Calculated properties

Calculations on SrLa2MnO6 (P21/c, No. 14) with r²SCAN+U yield a volume of 14 Å³/atom.